Computed values

Q: What does r2SCAN on HSE06 geometries give for an Ag atom occupying a Ga lattice site (Ag_Ga) in GaN (charge -1, spin 1/2, about C3v symmetry, nucleus: Ga with 4 N at 1.92 to 1.96 Å, 1.92 Å from the atom with the most spin, mean of 3 alike) (remark: the isotropic part lacks core polarization; in a test radical the isotropic part was over 25% off the all-electron value)?
A: The A_iso(⁶⁹Ga) is -57.4 MHz and the anisotropic part (A∥ − a_iso)/2 of the ⁶⁹Ga hyperfine interaction is 0.86 MHz.

Q: What does DD-PBE0 on HSE06 geometries give for a Cd atom occupying a Ga lattice site (Cd_Ga) in β-Ga2O3 (C2/m, #12) (charge 0, spin 1/2, on the Ga site with 6 O at a mean 2.00 Å, about C1 symmetry, nucleus: Ga with 4 O at 1.82 to 1.88 Å, 1.88 Å from the atom with the most spin) (remark: the isotropic part lacks core polarization)?
A: The A_iso(⁶⁹Ga) is -61.5 MHz and the anisotropic part (A∥ − a_iso)/2 of the ⁶⁹Ga hyperfine interaction is 1.54 MHz.